Calculated properties

InGaZnO$_{4}$ (amorphous), O atom (bonded to 2 In, 1 Ga and 1 Zn; 3.55 Å from the defect) at an O vacancy holding one H (charge +1; as H on metal; the missing O was bonded to 1 In and 3 Ga; nearest metals Ga at 2.0 Å, Ga at 2.3 Å, Ga at 2.4 Å, In at 2.5 Å and Ga at 3.7 Å); DFT (r2SCAN) (remark: such values missed their lab check; a learned potential made the glass); quadrupole coupling C_Q of ¹⁷O -3.01 MHz; field-gradient asymmetry η 0.44
OH-covered monoclinic HfO$_{2}$($\bar{1}$11) (2.3 terminal OH nm⁻², 2.3 bridging OH nm⁻²), band of the bend of OH bonded to two Hf (the higher in wavenumber of 2 such; 3 modes per cell) at the reacting site before the step O-H* + HfI4 → O-HfI3* + HI, simulation cell of 1.3 nm²; DFT-PBEsol (remark: not checked against measurements; rough, from few k-points); infrared intensity (per cell, summed over both in-plane directions) 350 km/mol
(101) face of alpha-cristobalite SiO$_{2}$ carrying 4.9 hydroxyls per square nanometre as single silanols, N atom (bonded to 2 C and Al; accepting an H bond from O; one of 2 alike) of intact adsorbed Al(NMe2)3, adsorbate coverage of 0.61 per nm²; r²SCAN+rVV10 (remark: at best metastable, as a reacted form is lower); bond length N-C 1.47 Å; bond length N-Al 1.86 Å; hydrogen-bond length from H to its acceptor (accepted from O) 1.68 Å; height above the adsorbate-free surface's top heavy atom 1.6 Å
rock salt Al0.67Sc0.33N with Ca on 18.8% of the cation sites and compensating vacancies on 6.25% of the N sites, stress-free, one quasi-random Al23Sc16Ca9N45 cell; r²SCAN+rVV10; effective coordination number of N 4.3; mean bond length of N 2.067 Å
β-Ga$_{2}$O$_{3}$, oxygen vacancies, O site (CN = 3, shared by two Ga tetrahedra), charge-neutral, 1x10^20 defects per cm³; r²SCAN + T-matrix and Boltzmann transport (remark: this method missed its lab check; a lower structure may have been missed; this charge state may not be the stable one); mean phonon-defect scattering rate (1.5 THz) 0.78 ns⁻¹; mean phonon-defect scattering rate (2 THz) 3.1 ns⁻¹; mean phonon-defect scattering rate (3 THz) 34 ns⁻¹; mean phonon-defect scattering rate (4 THz) 43 ns⁻¹; mean phonon-defect scattering rate (6 THz) 60 ns⁻¹
vacancy-compensated Ga-doped Pca2₁ Hf$_{0.5}$Zr$_{0.5}$O$_{2}$, Ga on 6.25% of cation sites and vacancies on 1.56% of O sites, polar-phase (001) in-plane lattice, ε$_{∥}$ = -2%, this phase in its lowest-energy epitaxial orientation, single quasirandom Hf$_{15}$Zr$_{15}$Ga$_{2}$O$_{63}$ supercell; r²SCAN+rVV10; mean Bader charge of Ga 2.01 e; mean Bader charge of Hf 2.73 e; mean Bader charge of Zr 2.68 e; mean Bader charge of O -1.35 e
Mo(CH2CHCH)Cp(CO)2 adsorbed on Mo(110); rev-vdW-DF2 (remark: this method missed its lab check); formation energy (against Mo(s), CH4(g), H2O(g) and H2(g)) 6.89 eV
the reaction cyclo[CH(SiH)CHCHCHCH]* → (Cp)* + SiH* on Si-terminated PtSi(011) (axes b < a < c); harmonic transition-state theory on RPBE//rev-vdW-DF2; log10 of the forward rate constant in s⁻¹ (200 °C) 6.3; log10 of the forward rate constant in s⁻¹ (300 °C) 7.7; log10 of the forward rate constant in s⁻¹ (400 °C) 8.6; log10 of the backward rate constant in s⁻¹ (300 °C, per site at unit coverages) 9.7